First-principles data

compound  space group  system  method  result
GeCo  Pm-3m, No. 221  ferromagnetically ordered  DFT-PBE  net magnetization 0.4 μB per atom
Mn₃Fe₃Sn₂  P-6m2, No. 187  -  SevenNet-l3i5 (machine-learned potential)  volume per atom 14 A^3/atom